DFT results

ωB97M-V//ωB97X-D3(BJ) gives electron-impact ion-pair formation from gas-phase O2CH giving HCO⁺ and O⁻ (parent molecule: the neutral radical of the formato ligand) (remark: not checked against measurements) a thermochemical threshold at 0 K of 11.00 eV.
HSE06 + Boltzmann transport with a constant relaxation time gives Zn2CaGe2 [I4/mmm, no. 139] (crystal structure from r2SCAN) (remark: the same calculation in r2SCAN missed its lab check on Hall coefficients for a constant mean free path; a component's sign depends on the scattering that is assumed) a 295 K ordinary Hall coeff. (low field, B along a, − for electrons, + for holes) of 5.84 ×10⁻¹⁰ m³/C, a 295 K low-field ordinary Hall coefficient (B along c, electrons negative, holes positive) of 2.23 ×10⁻¹⁰ m³/C and an ordinary Hall effect (OHE) coefficient averaged over orientations at 295 K (weak field, negative for electrons) of 4.64 ×10⁻¹⁰ m³/C.